Calculations on Al2Co3Ga2Ir (Pmmm) with HSE06 yield a magnetic moment of 0.36 μ_B/atom.
With r²SCAN, we obtain for TiWCo4Ru2Al4 (Pmm2) a magnetic moment of 0.19 μ_B/atom.
With r²SCAN, we obtain for the (001) surface of Ta2TiO6 (P42/mnm) (13.3 Å film) a magnetic moment of 0.07 μ_B/atom.
With HISS, we obtain for FeIr2Pt (I-4m2) a magnetic moment of 1.04 μ_B/atom.
Calculations on the BrCl5Cs2Os (100) surface (I4mm) (10.9 Å thick) with r²SCAN yield a magnetic moment of 0.22 μ_B/atom.
With HSE03, we obtain for the (100) surface of LiFeCl4 (I-4) (11.1 Å film) a magnetic moment of 0.83 μ_B/atom.
Calculations on an ultrathin sheet of Se8SnV2Zr (C2) (2-layer) with rMS-RPBEl yield a magnetic moment of 0.17 μ_B/atom.
With HSE06, we obtain for Au5Ir (P-1) a magnetic moment of 0.16 μ_B/atom.
With r²SCAN, we obtain for the (001) face of bismuth manganite (BiMnO3) (Pnma) (8.1 Å thick) a magnetic moment of 0.80 μ_B/atom.
With HSE06, we obtain for the FeLaSi3 (100) surface (I4mm) (4.1 Å thick) a magnetic moment of 0.58 μ_B/atom.
With LDA, we obtain for the (100) surface of NpRu2Si2 (I4/mmm) (6.2 Å film) a magnetic moment of 0.75 μ_B/atom.
With LDA, we obtain for the gamma-manganese dioxide (001) surface (C2/m) (19.6 Å thick) (remark: not the ground state) a magnetic moment of 1.00 μ_B/atom.
Calculations on the (11-20) surface of V3CrAl2C2 (P3m1) (5.7 Å film) with PBEsol yield a magnetic moment of 0.12 μ_B/atom.
With PBEsol, we obtain for the NiRh3 (100) surface (I4/mmm) (5.6 Å thick) (remark: doubtful) a magnetic moment of 0.11 μ_B/atom.
With HSE06, we obtain for the (101) surface of TiAu2 (I4/mmm) (6.3 Å film) a magnetic moment of 0.44 μ_B/atom.
With SCAN+rVV10, we obtain for CaCoO2 (Cmmm) a magnetic moment of 0.75 μ_B/atom.
With optPBE-vdW, we obtain for Cu5V (P2/m) a magnetic moment of 0.39 μ_B/atom.
With mTASK, we obtain for InPd2Tm2 (P4/mbm) a magnetic moment of 0.61 μ_B/atom.
With r2SCAN+rVV10, we obtain for the BaCrCuTe3 (010) surface (P2_1/m) (4.2 Å thick) a magnetic moment of 0.50 μ_B/atom.
With r²SCAN, we obtain for an ultrathin sheet of Pt2S4Te2V (C2/m) (2-layer) a magnetic moment of 0.14 μ_B/atom.
Calculations on Co2IrTi3 (P-3m1) with BEEF-vdW yield a magnetic moment of 0.42 μ_B/atom.
Calculations on the Au2CuTi (110) surface (P4/mmm) (6.3 Å thick) with r²SCAN (remark: doubtful) yield a magnetic moment of 0.28 μ_B/atom.
With HSE06, we obtain for NNp2Sb (R-3m) a magnetic moment of 2.13 μ_B/atom.
With PBEsol, we obtain for LaScRu2O6 (R3) a magnetic moment of 0.20 μ_B/atom.
With HSE06, we obtain for the Cu2Ti (10-10) surface (P6_3/mmc) (12.5 Å thick) a magnetic moment of 0.65 μ_B/atom.
Calculations on KMnF6 (R-3m) with HSE06 yield a magnetic moment of 0.25 μ_B/atom.
With PBEsol, we obtain for Ag3Al4Co6Rh3 (Cm) a magnetic moment of 0.58 μ_B/atom.
Calculations on MnAu2Sn6 (Immm) with optB88-vdW yield a magnetic moment of 0.29 μ_B/atom.
Calculations on the Mn3PtRh2 (10-10) surface (P-3m1) (11.1 Å thick) with r²SCAN yield a magnetic moment of 2.37 μ_B/atom.
With PBEsol, we obtain for Ca6O8V (Fm-3m) a magnetic moment of 0.07 μ_B/atom.
Calculations on the CoMo5Nb6 (001) surface (Immm) (6.7 Å thick) with PBEsol yield a magnetic moment of 0.13 μ_B/atom.
With r²SCAN, we obtain for CoCu2 (P-6m2) a magnetic moment of 0.60 μ_B/atom.